PbLa2Te4 in I-42d
functional: r2SCAN+rVV10
elongation of the equilibrium shape: 1
flatness of the equilibrium shape: 1.018
share of the equilibrium shape on its main form of face: 45 %
mean surface energy of the equilibrium shape: 0.53 J/m²
formation energy of a 5 nm particle: -1.315 eV per atom
sphericity of the equilibrium shape: 0.95

OsMo<sub>5</sub>Nb<sub>6</sub> in Immm
functional: r²SCAN
formation energy: -0.2 eV/atom

HfTlRbSe<sub>3</sub> in P2<sub>1</sub>/m
functional: G0W0 with spin-orbit coupling
calculated band gap: 2.1 eV

La<sub>2</sub>H<sub>4</sub>Se in R-3m
functional: r²SCAN
net magnetic moment: 0.0 μB/atom